Calculated properties

NbTiCN (100) [C2/m], 8.7 Å thick film by r2SCAN+rVV10 → E_surf 1.84 J/m2
Zn2SiO5 [Imm2], substitutional boron impurity at the silicon site, 1 of 4 replaced by LDA (remark: doubtful: it includes the strain energy of another functional's geometry) → substitutional energy 2.59 eV
AgPbAsS3 [P21/c], (001) surface, 3.6 Å film by HISS+SOC → electron affinity 3.47 eV
ordered WSe1.5Te0.5 [P2/m], 2D form, 1 ML by r2SCAN+D3(BJ) → calculated smallest valence-to-conduction band gap at the same k-point 1.550 eV
Nb8Ge [Fmmm] by PBEsol → lowest zone-center optical phonon frequency (negative if imaginary) 81.24 1/cm
Ni8Co4Fe3Mn [Pmm2] by LDA (remark: doubtful: it includes the strain energy of another functional's geometry) → heat of formation -0.01 eV/atom
ScZnIn [P63mc], neutral Zn interstitial, 36-atom cell, from the pure elements by PBEsol → defect formation energy 1.02 eV
strontium orthostannate (Sr2SnO4) [P42/ncm] by WC (remark: doubtful: it includes the strain energy of another functional's geometry) → heat of formation -2.63 eV/atom
InAg5Au4, film with its surfaces parallel to the (100) planes, thickness ≈ 7 Å, indices referred to the ordered cell, Cu substituted for the outermost Ag by r²SCAN (remark: doubtful) → electronic density of states near the Fermi level (within about 0.2 eV) 0.295 states/eV per atom
In2Al2As3Sb [Amm2] by PBEsol → heat of formation -0.23 eV/atom
Hf4Ni3P8 [P-4m2], Se substituting for P (site 3 of 4), 6.25% Se by r²SCAN → electronic density of states near the Fermi level (within about 0.4 eV) 0.396 states/eV per atom
GeSiC [P1], As substituting for Ge (site 3 of 4), 1 in 8 by r²SCAN (remark: doubtful) → substitutional energy 0.53 eV
ordered Hf0.5Zr0.5Al2 [F-43m], substitutional scandium impurity at the zirconium site, 1 of 4 replaced by SevenNet-l3i5 (machine-learned potential) → substitutional energy 0.23 eV
SnNiPd (100) [P21/m], 7.7 Å thick film by r²SCAN → electronic density of states near the Fermi level (within about 0.2 eV) 0.609 states/eV per atom
ordered Ti5Ge1.5Si1.5 [P-62m], substitutional gallium impurity at the silicon site, 1 of 6 replaced by PBEsol → electronic density of states near the Fermi level (within about 0.4 eV) 0.712 states/eV per atom
In2La6N, film with its surfaces parallel to the (111) planes, thickness ≈ 12 Å, indices referred to the ordered cell, Ga substituted for the outermost In by r²SCAN → E_vac − EF 2.88 eV